Computed values

At the MACE-MPA-0 (machine-learned potential) level, SrCa2Pd9 (R-3m) shows a ΔH_f of -0.56 eV/atom.

According to HSE06, Mo2TaV3C4 (P-3m1) has a ΔH_f of -0.33 eV/atom.

At the SG4 level, WGa8 (I4/mmm) shows a ΔH_f of 0.09 eV/atom.

According to WC, H8As2ClF (F-43m) has a ΔH_f of -0.30 eV/atom.